With transition-state theory on optB88-vdW//r2SCAN+rVV10, we obtain for the reaction triazole → C2H2N3* + H* (by N-H scission, opening one of the surface's Si-N bonds; triazole = 1,2,4-triazole) on amorphous Si3N4 with 4.3 NH2 and 4.3 NH per nm² (1.16 nm² cell, gas at 10 Pa) (remark: r2SCAN+rVV10 missed its lab check on sticking probabilities; a lower path may exist; an unconfirmed saddle; its edge-sharing tetrahedra may be unusually reactive; one patch of a glass that a learned potential made; the slab has a lower form; with estimated vibrations) a Arrhenius activation energy of the reaction from the adsorbed state (250 °C) of 0.89 eV, a log10 of the rate constant of the reaction from the adsorbed state in s⁻¹ (250 °C) of 3.8, a log10 of the reverse rate constant in s⁻¹ (250 °C) of 5.6 and a log10 of the forward rate per site in s⁻¹, ignoring the reverse reaction (250 °C) of 1.0.

Calculations on the reaction O-H* + MoO2Cl2 → O-MoO2Cl* + HCl at a full inhibitor layer of 1,3-diisopropylimidazol-2-ylidene (bound by IiPr → IiPr*; 0.9 per nm²) on amorphous Al2O3 with 7.2 OH per 100 Å² of surface (1.11 nm² supercell, gas pressure 10 Pa) with transition-state theory on ωB97M-V//r2SCAN+rVV10 (remark: not checked against measurements; one patch of a glass that a learned potential made; the slab has a lower form; with estimated vibrations) yield a Arrhenius activation energy of the reaction from the adsorbed state (400 °C) of 0.86 eV, a log10 of the rate constant of the reaction from the adsorbed state in s⁻¹ (400 °C) of 6.8, a log10 of the reverse rate constant in s⁻¹ (400 °C) of 7.3, a Arrhenius activation energy of desorption of the gaseous product (400 °C) of 0.59 eV, a log10 of the rate constant of desorption of the gaseous product in s⁻¹ (400 °C) of 10.8 and a log10 of the reaction probability per collision (400 °C) of 0.0.

With transition-state theory on HSE06-D3(BJ)//r2SCAN+rVV10, we obtain for the reaction O-H* + MoO2Cl2 → O-MoO2Cl* + HCl at a full inhibitor layer of 1,3-dimethylimidazol-2-ylidene (bound by IMe + H* → C5H9N2*; 0.7 per nm²) on amorphous SiO2 with 4.1 OH per 100 Å² of surface (1.45 nm² supercell, gas pressure 10 Pa) (remark: not checked against measurements; one patch of a glass that a learned potential made; the slab has a lower form; with estimated vibrations) a Arrhenius activation energy of the reaction from the adsorbed state (400 °C) of 1.28 eV, a log10 of the rate constant of the reaction from the adsorbed state in s⁻¹ (400 °C) of 3.7, a log10 of the reverse rate constant in s⁻¹ (400 °C) of 11.8 and a log10 of the reaction probability per collision (400 °C) of -2.3.

With transition-state theory on rev-vdW-DF2//r2SCAN+rVV10, we obtain for the reaction [C2H3O2]* + Ru(PhEt)(Et-chd) → [C2H3O2]Ru(PhEt)* + Et-chd (Ru(PhEt)(Et-chd) = (1-ethyl-1,4-cyclohexadiene)(ethylbenzene)ruthenium) at a full inhibitor layer of acetic acid (bound by AcOH → C2H3O2* + ½ H2; 7.6 per nm²) on bare Ru(0001) slab (1.57 nm² supercell, gas pressure 10 Pa) (remark: not checked against measurements; a higher saddle may lie on the way; from a constrained structure, not a true saddle; with estimated vibrations) a Arrhenius activation energy of the reaction from the adsorbed state (250 °C) of 3.45 eV, a log10 of the rate constant of the reaction from the adsorbed state in s⁻¹ (250 °C) of -18.3 and a log10 of the reaction probability per collision (250 °C) of -34.1.